First-principles data

bare Si(100), with buckled dimers (p(2×2)) versus amorphous Si2N2O with 1.7 NH2, 3.4 OH and 3.4 NH per nm², initial uptake of BCl3 with no inhibitor, p_precursor = 10 Pa / transition-state theory on optB88-vdW//r²SCAN+rVV10 (no better than guessing on published processes) (remark: r2SCAN+rVV10 missed its lab check on sticking probabilities; first steps on ideal surfaces, not a film's selectivity; one patch of a glass that a learned potential made; the limits are for a further step that takes 1 s or no time; the slab has a lower form; this approach missed its lab check on selectivity; uptake on bare Si may be too high) / lower limit of the log10 uptake rate ratio (bare Si/Si₂N₂O) at 500 °C: -1.6 / lower limit of the log10 uptake rate ratio (bare Si/Si₂N₂O) at 600 °C: -3.0 / upper-bound log10 relative uptake rate on clean, unpassivated Si with respect to Si₂N₂O at 500 °C: 0.1 / upper-bound log10 relative uptake rate on clean, unpassivated Si with respect to Si₂N₂O at 600 °C: 0.3